First-principles data

## pristine Mo(110), surface Mo atom (bonded to 10 Mo, and to 2 F of the adsorbate; level with the adsorbate-free surface's top heavy atom; one of 2 alike) beside the adsorbed product of the step WF4* → WF3* + F* (earlier: WF6 dissociates at its bond to F, then the fragment gives F to the face), adsorbed at an areal density of 0.89/nm²
r2SCAN+rVV10 results
remark: the product may have lower forms
shortest Mo–Mo bond length: 2.64 Å
longest Mo–Mo bond length: 3.18 Å
shortest Mo–F bond length to the adsorbate: 2.12 Å
maximum Mo–F bond distance to the adsorbate: 2.31 Å

## oxidation by aqueous HO<sub>2</sub>⁻ of the Si-Si bond at a (100)-like SiF<sub>2</sub>-Si edge site of the H-terminated Si10 cage model of silicon, 3 additional explicit water molecules, 1 M etchant, stepwise oxidation
r2SCAN-D4/SMD//B3LYP-D4 results
remark: this method missed its lab check; the change with temperature is unreliable; rough, as its top isn't a saddle
log10 of the per-bond transition state theory rate in s⁻¹ at 80 °C in 1 M etchant: 7.4

## amorphous In-Ga-Zn-O (In:Ga:Zn = 1:4:1), Ga atom (neighbours O at 1.80, 1.83, 1.98 and 2.23 Å; nearest metal Zn at 2.62 Å; 1.98 Å from the defect) at an O vacancy (charge +1; the missing O was bonded to 1 Ga and 2 Zn; nearest metals Zn at 1.6 Å, Ga at 2.0 Å, Zn at 2.2 Å, Ga at 3.2 Å and In at 3.6 Å)
r²SCAN results
remark: a learned potential made the glass; this form is never the stable one in HSE06
s-channel spin population in the atom's projector augmented-wave sphere: 0.044 electrons
n<sub>p</sub>↑ − n<sub>p</sub>↓ within the atomic PAW sphere: 0.074 electrons
d-projected spin population within the atomic PAW sphere: 0.015 electrons

## anatase TiO2 with 2 La for Ti and 2 interstitial H in 8 formula units, lowest arrangement found, stress-free, space group P-1, the ideal anatase cell's axes a ≤ b
PBEsol results
remark: the same calculation in PBEsol on the r2SCAN+rVV10 structure missed its lab check; the anatase cell is partly reconstructed
electronic contribution to the permittivity along a: 5.51
b-axis optical permittivity: 5.13
ε<sub>∞</sub> along c: 4.90

## SiMe3(OH) adsorbed on bare anatase TiO2(101), intact molecule, surface coverage 0.86 nm^-2
r2SCAN+rVV10 results
adsorbate net charge from Bader analysis: 0.07 e
adsorbate-induced shift of the vacuum level: -0.79 eV

## nickel monosilicide [Pnma, no. 62], Ge randomly substituted for Si, 6% of Si sites, equivalent to 3.1 per 100 total lattice sites
PBEsol results
typical d<sub>NN</sub>(Ge–Ge): 4.58 Å
typical shortest Ge–Si distance for each Ge atom: 2.70 Å
typical shortest Ge–Ni distance for each Ge atom: 2.32 Å
typical d<sub>NN</sub>(Si–Si): 2.65 Å
typical shortest Si–Ni distance for each Si atom: 2.27 Å
typical d<sub>NN</sub>(Ni–Ni): 2.64 Å

## zircon (ZrSiO<sub>4</sub>), Si vacancy defect (Vac<sub>Si</sub>), charge -1, spin 1/2, about C1 symmetry, nucleus: Zr with 8 O at 1.95 to 2.37 Å, 4.3 Å from the atom with the most spin
DD-PBE0 on HSE06 geometries results
remark: the state is in doubt
e²qQ/h (⁹¹Zr): -44.5 MHz
N↑ − N↓ in the atom's Voronoi cell: 0.002 electrons

## α-cristobalite SiO<sub>2</sub>(101) surface with 4.9 single silanol groups per nm², band of the bend of OH bonded to Si (mixed with the motion of the slab's own bonds; the 3rd highest in wavenumber of 3 such; one mode per cell) at the reacting site after the step O-H* + HfCp(NMe2)3 → O-Hf(C5H5)(NMe2)2* + HNMe2, 1.6 nm² surface cell
PBEsol results
remark: not checked against measurements; the product may have lower forms; rough, from few k-points
absolute IR intensity A per cell (E ∥ surface, both directions summed): 70 km/mol